Calculated properties

At the r2SCAN+rVV10 level, Ca3In2S4 [P-3m1] shows a magnetic moment of 0.00 μ_B/atom. At the DFT (r2SCAN) level, Zr5Sn3 [#193] shows a magnetic moment of 0.00 μ_B/atom. At the DFT (r2SCAN) level, BaAg2GeS4 [#121] shows a magnetic moment of 0.00 μ_B/atom. According to r2SCAN+rVV10, Ac3SbAsN [#62] has a magnetic moment of 0.00 μ_B/atom. At the DFT (r2SCAN) level, YI (yttrium monoiodide) [#187] shows a magnetic moment of 0.00 μ_B/atom. According to r2SCAN+rVV10, Ra2RuH6 [Fm-3m] has a magnetic moment of 0.00 μ_B/atom. According to r2SCAN+rVV10, Cs2TiO3 (cesium metatitanate) [#63] has a magnetic moment of 0.00 μ_B/atom. According to DFT (r2SCAN), LiCuMgSiSe2S2 [#113] has a magnetic moment of 0.00 μ_B/atom. According to HSEsol, BaSrAlTaO6 [#216] has a magnetic moment of 0.00 μ_B/atom. According to r2SCAN+U, Cs9K3Fe2W4O24 [#164] has a magnetic moment of 0.00 μ_B/atom. At the optB86b-vdW level, Y2I2Cl [#12] shows a magnetic moment of 0.00 μ_B/atom. According to DFT (r2SCAN), Cs2Rb2BaSrTh2O8 [P2] has a magnetic moment of 0.00 μ_B/atom. At the DFT (r2SCAN) level, TaN (tantalum(III) nitride) [#38] shows a magnetic moment of 0.00 μ_B/atom. According to DFT (r2SCAN), V14N15 [R-3m] (remark: the magnetic order is undecided) has a magnetic moment of 0.00 μ_B/atom. At the hybrid DFT (HSE06) level, Cs2CuSbSe4 [#70] shows a magnetic moment of 0.00 μ_B/atom. According to DFT (r2SCAN), Ir2Al9 [#14] has a magnetic moment of 0.00 μ_B/atom. According to hybrid DFT (HSE06), Li2InBS4 [#7] has a magnetic moment of 0.00 μ_B/atom. According to DFT (r2SCAN), Li3GeBO5 [#33] has a magnetic moment of 0.00 μ_B/atom. At the r2SCAN+U level, TiCl4 [P21/c] shows a magnetic moment of 0.00 μ_B/atom. At the DFT (r2SCAN) level, IrSi (iridium monosilicide) [#198] shows a magnetic moment of 0.00 μ_B/atom. At the DFT (r2SCAN) level, Ni3Ir2Zn4GeSb [Cmmm] shows a magnetic moment of 0.00 μ_B/atom. According to DFT (r2SCAN), NiPt2Te3 [#12] has a magnetic moment of 0.00 μ_B/atom. According to r2SCAN+rVV10, Na2La2Hg3 [#139] (remark: the magnetic order is undecided) has a magnetic moment of 0.06 μ_B/atom. According to DFT (r2SCAN), TbNi4In [#216] (remark: 4f moments left out) has a magnetic moment of 0.00 μ_B/atom. At the r2SCAN+rVV10 level, Tm2Pt2O7 [#227] (remark: 4f moments left out) shows a magnetic moment of 0.00 μ_B/atom. At the r2SCAN+rVV10 level, K10Cd5OTe9 [C2/m] shows a magnetic moment of 0.00 μ_B/atom. At the DFT (r2SCAN) level, Au3Ti8N6 [R-3m] shows a magnetic moment of 0.00 μ_B/atom. At the r2SCAN+rVV10 level, Sc3Sb2Te [Immm] shows a magnetic moment of 0.00 μ_B/atom. At the hybrid DFT (HSE06) level, YB3C3 [#223] shows a magnetic moment of 0.00 μ_B/atom. At the DFT (r2SCAN) level, ErGaO3 [#185] (remark: 4f moments left out) shows a magnetic moment of 0.00 μ_B/atom. According to r2SCAN+rVV10, Ra4Bi3 [#220] has a magnetic moment of 0.00 μ_B/atom. According to DFT (r2SCAN), PtGeSb [P213] has a magnetic moment of 0.00 μ_B/atom.